crystal	space group	functional	result
Rb₃HgGe₂Br₉	P3̄m1	r²SCAN+rVV10	nearest neighbours (Ge–Br) 2.71 Å; nearest neighbours (Hg–Br) 2.78 Å; nearest neighbours (Rb–Br) 3.86 Å
C₉H₆CrO₃	P2₁/m	r²SCAN+rVV10	calculated band gap 3.33 eV
Y2Rh3Ir	R-3m	r2SCAN	colour CIELAB (L*) 84; colour CIELAB (a*) 4; colour CIELAB (b*) 2; colour CIELAB (C*) 4
Pd₈PtIn₂	C2/m	r2SCAN	volume 15.8 Å³ per atom